Crystal  Case  Theory  Remark  ΔE_TS (vs. separated reactants) [eV]
bare (0001) face of ruthenium  reaction [C3H3N2]* + HfCl4 → Cl* + [C3H3N2]HfCl3* at a full inhibitor layer of imidazole (bound by imidazole → C3H3N2* + ½ H2; 4.4 per nm²), A = 1.57 nm² per cell  optB88-vdW//r²SCAN+rVV10  not checked against measurements; from a constrained structure, not a true saddle; the top may be a constrained point on the way into the layer  -0.65